DFT results

| crystal | symmetry | theory | result | measured |
|---|---|---|---|---|
| KHgPb | P6$_3$/mmc, No. 194 | DFT (r2SCAN) | bulk elastic modulus 19 GPa | - |
| LiRuWO$_6$ | R3, No. 146 | DFT (r2SCAN) | V/N 11.0 A^3/atom | - |
| platinum monoboride | P6$_3$/mmc, No. 194 | DFT (r2SCAN) | D$_{calc}$ 15.54 g/cm3; formation energy with respect to competing phases 280 meV atom⁻¹; E$_{coh}$ per atom 5.87 eV/atom; DOS at E$_F$ 0.43 per eV per atom | density = 17.25 g/cm³ (hexagonal, theoretical density) |
| KAg$_3$S$_2$ | P$\bar{3}$m1, No. 164 | r2SCAN+rVV10 | D$_{calc}$ 4.61 g/cm3; formation energy with respect to competing phases 59 meV atom⁻¹; E$_{coh}$ per atom 3.20 eV/atom | - |